Simulation summary

According to r²SCAN, a (110) slab of orthorhombic nickel rhodium germanide (NiRhGe2) in Pmc21 (spin-paired calculation) has a surface energy of 1.41 J/m2.